Calculated properties

optB88-vdW//r²SCAN+rVV10 gives the reaction Ru(dmpd)* + H2 → RuH* + Hdmpd on amorphous SiO2 with 4.1 OH per nm², carrying the product of O-H* + Ru(dmpd)2 → O-Ru(dmpd)* + Hdmpd (1.45 nm² periodic slab model) (remark: not checked against measurements; one patch of a glass that a learned potential made; the precursor's own reaction is doubtful; the slab has a lower form) a reaction energy to the adsorbed products, relative to the separated reactants of -0.21 eV, an overall reaction energy, separated reactants to separated products of 2.83 eV and a product desorption energy of 3.05 eV.